Simulation summary

ZrPd5Ga (P4/mmm, No. 123), uniaxial [001] strain of +2% / LDA / computed bandgap: 0.00 eV
Mg6SnSiNF (F-43m, No. 216), uniaxial [111] strain of -2.4% / vdW-DF3-opt1 / computed bandgap: 0.00 eV
YHf4Ni5 (P4/mmm, No. 123) / PBEsol / computed bandgap: 0.00 eV
ordered Ta0.5Nb0.5Ir3 (P-6m2, No. 187) / OFR2 / computed bandgap: 0.00 eV
YScCu2O2Se2 (P4mm) / HSE12s / computed bandgap: 2.38 eV
Ca2RuBiO6 (C2/m, No. 12) / PBEsol / computed bandgap: 0.00 eV
Cu2ZnGaTe4 (C2, No. 5) / LDA / computed bandgap: 0.00 eV
ordered Sn1.5Si1.5N4 (C2, No. 5) / GW (G0W0@r2SCAN) / computed bandgap: 2.77 eV